Computed values

Compound, Space group, experimental value, Functional, Result
Li₂Mg₃W₅N₁₀, Cmcm, -, DFT (r2SCAN), density 9.88 g/cm³; energy above competing phases -16 meV/atom; cohesive energy 5.78 eV/atom; states at Fermi level 0.17 per eV per atom
Y₂Sc₂O, P4/mmm, -, r2SCAN+rVV10, density 4.36 g/cm³; energy above competing phases 74 meV/atom; cohesive energy 5.23 eV/atom; states at Fermi level 1.02 per eV per atom
La₂HgO₂, I4/mmm, -, DFT (r2SCAN), density 7.60 g/cm³; energy above competing phases -15 meV/atom; cohesive energy 5.47 eV/atom; states at Fermi level 0.59 per eV per atom
MgMoN₂, P6̄m2, -, DFT (r2SCAN), density 6.32 g/cm³; energy above competing phases 42 meV/atom; cohesive energy 5.25 eV/atom
Cs₂Ba₄CuZn₄Ge₅Si₂₄, I4̄, -, DFT (r2SCAN), density 4.17 g/cm³; energy above competing phases 27 meV/atom; cohesive energy 3.97 eV/atom; states at Fermi level 0.27 per eV per atom
CrPt₄Ga₂, P1̄, -, DFT (r2SCAN), density 15.22 g/cm³; energy above competing phases 85 meV/atom; cohesive energy 5.06 eV/atom; states at Fermi level 0.41 per eV per atom
tetragonal thallium indium ditelluride, I4/mcm, -, r2SCAN+rVV10, density 7.27 g/cm³; energy above competing phases -82 meV/atom; cohesive energy 2.98 eV/atom
RbScCr₂O₈, Pnma, -, DFT (r2SCAN), density 3.25 g/cm³; energy above competing phases 6 meV/atom; cohesive energy 5.24 eV/atom
V₄N₅, I4/m, -, DFT (r2SCAN), density 5.61 g/cm³; energy above competing phases 87 meV/atom; cohesive energy 5.86 eV/atom; states at Fermi level 0.42 per eV per atom
BiAlO₃, I4/m, "BiAlO3 (perovskite, R3c): density 8.201 g/cm³ (from unit-cell volume)", r2SCAN+rVV10, density 7.56 g/cm³; energy above competing phases 21 meV/atom; cohesive energy 5.32 eV/atom
Al₂Nb₆O₁₁, P3̄m1, -, DFT (r2SCAN), density 5.88 g/cm³; energy above competing phases -34 meV/atom; cohesive energy 6.79 eV/atom
Ba2Zr2Al7Bi, P-3m1, -, DFT (PBEsol), density 4.64 g/cm³; energy above competing phases 160 meV/atom; states at Fermi level 0.37 per eV per atom